Calculated properties

Within r²SCAN + spin-orbit coupling, AlVNbTi in No. 216 is found to have a magnetic polarization J (spin only) of 0.18 T.
Within DFT (r2SCAN), LaScMg2 in P4/mmm is found to have a number of 5d electrons per lanthanum atom in filled states of 2.8, a band center ε_5d − E_F of occupied La states of -1.07 eV, a number of 4f electrons per lanthanum atom in filled states of 0.1, a band center ε_4f − E_F of occupied La states of -0.60 eV, a number of 3d electrons per scandium atom in filled states of 2.0 and a band center ε_3d − E_F of occupied Sc states of -0.88 eV.
Sn3Cu3S8 in No. 166 was studied in DFT (r2SCAN), where its ω_p equals 0.93 eV, its rms band velocity at the Fermi level equals 1.52 ×10⁵ m/s, its interconnect figure of merit ρλ equals 102 ×10⁻¹⁶ Ω m², its min. plasma freq. equals 0.83 eV, its maximum plasma energy ħω_p equals 0.97 eV and its ρλ product along the best axis equals 90.2 ×10⁻¹⁶ Ω m².
Within DFT (r2SCAN), In4AuY5 in No. 123 is found to have an atomic volume of 25.8 Å^3/atom.
NiCu in Cm was studied in DFT (r2SCAN), where its atomic volume equals 10.9 Å^3/atom.
Within DFT (r2SCAN), AuCu2Pd6 in No. 69 is found to have a ρλ along the worst axis of 10.3 ×10⁻¹⁶ Ω m².
In2Li2Te3S in No. 5 was studied in r²SCAN+rVV10, where its atomic volume equals 29.8 Å^3/atom.
CsUP3O11 in P21/c was studied in DFT (r2SCAN), where its EFG V_zz (Cs) equals 7.98 ×10²¹ V/m², its asymmetry parameter η of the Cs EFG tensor equals 0.10, its Cs NQCC (absolute value) equals 0.662 MHz, its maximum cesium nuclear quadrupole resonance (NQR) frequency equals 0.142 MHz, its EFG V_zz (U) equals 101 ×10²¹ V/m² and its asymmetry parameter η of the U EFG tensor equals 0.18.